Calculated properties

amorphous InGaZnO4 cooled from the melt at 3 K/ps, O atom (bonded to 1 Ga and 3 Zn; 3.46 Å from the defect) at an O vacancy holding one H (charge +1; as H on metal; the missing O was bonded to 2 In and 1 Zn; nearest metals Zn at 2.1 Å, In at 2.1 Å, In at 2.1 Å, Ga at 3.0 Å and Zn at 3.5 Å); HSE06 on r2SCAN geometries (remark: such values missed their lab check; a learned potential made the glass); nuclear quadrupole coupling constant C_Q of ¹⁷O: 3.70 MHz